First-principles data

1. Cs<sub>2</sub>Pt<sub>3</sub>AgTl<sub>4</sub> (P6/mmm): DFT (r2SCAN) V/N 40 Å³/atom